Calculations on vacancy-mediated Mn diffusion in tantalum diboride (#191) (on the Ta sublattice, in a pair with one Ta vacancy) with r2SCAN meta-GGA (remark: not checked against measurements; the ideal crystal is unstable in this method) yield a solute-vacancy binding energy (positive if they attract) of 0.01 eV.

Calculations on Re<sub>Ga</sub> in beta-gallium oxide (#12) (charge +3, spin 1/2, on the Ga site with 6 O at a mean 2.00 Å, about Cs symmetry, nucleus: O with 1 Re at 1.88 Å and 2 Ga at 1.92 to 2.13 Å, 1.88 Å from the atom with the most spin, mean of 2 alike) with HSE06 hybrid DFT yield an isotropic ¹⁷O hyperfine coupling a of -0.70 MHz, an axial ¹⁷O hyperfine coupling b (A∥ = a + 2b) of -12.4 MHz, a quadrupole coupling eQVzz/h of ¹⁷O of -2.30 MHz, a field-gradient asymmetry η of 0.21, a net spin on the atom (in its Voronoi cell) of 0.062 electrons and a net p spin on the atom (in its PAW sphere) of 0.030 electrons.

With HSE06-D3(BJ)//r2SCAN+rVV10 with a ωB97M-V cluster correction, we obtain for the reaction O-BMe2* + NH3 → O-BMe(NH2)* + CH4 (co-reactant's ligand exchange; following O-H* + BMe3 → O-BMe2* + CH4; the grafted B is bonded to one O of the surface) on hydroxylated α-cristobalite SiO<sub>2</sub>(101) (single silanols, 4.9 OH/nm²) (computational cell spanning 1.63 nm^2) (remark: not checked against measurements) an adsorption energy before reaction (negative if bound) of -0.98 eV, a reaction energy (from the separated reactants to the separated products) of -1.28 eV, a reaction energy (from the separated reactants to the adsorbed products, before desorption) of -1.46 eV and a desorption energy of the gaseous product of 0.19 eV.

Calculations on one Ar atom in glassy Sc<sub>2</sub>O<sub>3</sub> (at one cell's bottleneck, in a ring of 4 Sc and 4 O atoms, centred 1.71 Å from the nearest atom of the undisturbed glass, closest contact Ar to O 2.35 Å) with transition-state theory on r2SCAN+rVV10 (remark: not checked against measurements; a learned potential made the glass; bonds of the glass change; a lower path may be missing; uncertain by an order of magnitude or more; a real film may be far more permeable) yield a log10 of the permeability in mol/(m s Pa) (that cell's, dilute gas, 25 °C) of -96.7, a log10 of the permeability in mol/(m s Pa) (that cell's, dilute gas, 200 °C) of -66.3 and a log10 of the permeability in mol/(m s Pa) (that cell's, dilute gas, 400 °C) of -50.9.

With DFT (PBEsol), we obtain for Ni<sub>2</sub>AuSn<sub>4</sub> (#166) (remark: not checked against measurements) a squared Drude plasma energy (along a) of 41.0 eV² and a squared Drude plasma energy (along c) of 18.7 eV².

Calculations on the ligand transfer F* + AlCl(CH3)2 → CH3* + AlFCl(CH3), which hands CH3 to a top Ba atom (originally bonded to 7 F) on BaF<sub>2</sub>(111) (in-plane supercell area: 1.48 nm2) with r2SCAN+rVV10 yield a length of the new C-Ba bond in the product of 3.01 Å.

With r2SCAN+rVV10, we obtain for a (110) superlattice of rock-salt MgO and ZnO (1 and 1 cation planes in turn, stress-free, space group P4/mmm, pseudocubic axes a ≤ b) (remark: not checked against measurements; from finite fields, so perhaps 2-3% low) an optical permittivity along a of 3.75, an optical permittivity along b of 3.75 and an optical permittivity along c of 3.80.

Calculations on zinc blende GaN with Sr on 12.5% of the cation sites and Sn on 12.5% of the cation sites (stress-free, one quasi-random Ga36Sr6Sn6N48 cell) with DFT (PBEsol) (remark: not checked against measurements) yield a lattice constant a of 4.676 Å.

With r2SCAN meta-GGA, we obtain for a Ga dangling bond (backed by three N) with Si in place of the Ga near the interface of HfO2 on GaN(0001) (0.7 Å into the GaN from interface 1, the Ga face, (0001), of GaN against HfO2) (remark: one site in one model; not checked against measurements) a passivation reaction energy (negative if exothermic) exchanging atoms with Si and α-Ga (Fermi level at mid-gap of GaN) of -0.29 eV.

With PBEsol ΔSCF on r2SCAN+rVV10 geometries, we obtain for a C atom (bonded to 3 H and C) of intact adsorbed Si(nPr)(OMe)3 on pristine Ru(0001) (surface concentration Γ = 0.63 nm⁻²) (remark: not checked against measurements) a core-level C 1s binding-energy shift (relative to C bonded to 3 H and C in gaseous Si(nPr)(OMe)3, after adding the adsorbate-free surface's work function) of -0.90 eV.

With HSE06 + transition-state theory with a kT/h prefactor, we obtain for a near-interfacial In DB backed by one O and two P in the Al<sub>2</sub>O<sub>3</sub>/InP(001) heterostructure (In-terminated substrate) (0.5 Å into the InP from interface 1, the upper cation-terminated (001) face of InP against Al2O3, total charge -1, reaction: In-H + H in a bond of the channel → bare In + H2) (remark: one path at one site in one model; the bonds that change differ from those named; not checked against measurements) a log10 of the zero-point-corrected forward rate per second (at 125 °C) of 2.3, a log10 of the zero-point-corrected forward rate per second (at 400 °C) of 6.9, a log10 of the zero-point-corrected reverse rate per second (at 125 °C) of -3.6 and a log10 of the zero-point-corrected reverse rate per second (at 400 °C) of 3.4.

Calculations on the etch step CH2F2(g) → CH2F (on 1 N) + F (on 1 Si), with the surface's N-Si parted (CH2F2 breaking its C-F bond) on β-Si<sub>3</sub>N<sub>4</sub>(10-10) surface without terminating groups (lateral cell size: 1.32 nm²) with rev-vdW-DF2//r2SCAN+rVV10 (remark: not checked against measurements) yield an activation barrier (from the start of the path) of 0.01 eV, a transition-state energy (relative to the separated reactants) of -0.85 eV and a reverse barrier of 3.78 eV.

Calculations on an O atom (bonded to 3 Ga; 3.65 Å from the defect) at interstitial H (charge +1; as a hydroxyl; nearest metals Ga at 2.4 Å, Ga at 2.5 Å, In at 2.5 Å, Ga at 2.7 Å and Ga at 3.3 Å) in indium gallium oxide (amorphous, 1 In per 5 Ga) with LAK on r2SCAN geometries (remark: such values missed their lab check; a learned potential made the glass) yield a quadrupole coupling C_Q of ¹⁷O of 4.46 MHz.

With PBEsol on rescaled r2SCAN geometries, we obtain for one bromine atom introduced into the amorphous Ru<sub>50</sub>Ta<sub>50</sub> structure (in one cell, at the highest saddle of the easiest endless path, with nearby atoms Ru 2.43, Ta 2.49, Ta 2.50, Ru 2.53, Ta 2.62, Ru 2.70, Ru 2.76 Å away, without zero-point energy) (remark: not checked against measurements; for H in metallic glasses such barriers are mostly above the measured ones; a learned potential made the glass) an activation energy of permeation (per atom, from Br2 gas) of 3.77 eV.

Calculations on the reaction Cu(acac)2* → Cu(CH3C(O)CHC(CH2)O)(acac)* + H* on Al/Cu-terminated η2-CuAl(001) (axes b < c < a) (acac: acetylacetonate) with rev-vdW-DF2 (remark: this method puts whole depositions too far uphill) yield a reaction energy (each species adsorbed separately) of -0.75 eV.

Calculations on Ag substituted for one Si atom 5.4 Å below the Si-terminated C49-TiSi<sub>2</sub>(021) surface (setting with a < c < b) with BEEF-vdW on rescaled rev-vdW-DF2 geometries (remark: the same calculation in rev-vdW-DF2 missed its lab check on pure metals; the real surface would probably be partly covered by its own adatoms) yield a substitution energy (Ag taken from solid Ag, Si returned to solid Si) of 1.87 eV.